## La2NHTe [I-4m2]
r2SCAN results
effective mass of conduction electrons within the a–b plane: 0.51 m_0
electron effective mass along c: 0.76 m_0

## FeCo2 [P4/mmm]
r2SCAN results
Fe 3d projected DOS at the Fermi level (states/eV per Fe atom): 0.37
Co 3d projected DOS at the Fermi level (states/eV per Co atom): 0.74